Task: estimate the WC result for KMgSb (space group P4/nmm) (on the lattice of KMgBi).
Answer: calculated smallest direct gap 1.193 eV

Q: What does r2SCAN give for InAl3B2N6 (space group P3m1)?
A: The calculated smallest direct gap is 1.306 eV.